Simulation summary

When Be3CH2 (P-62m) is calculated with HSE06, the theoretical Eg is 2.06 eV.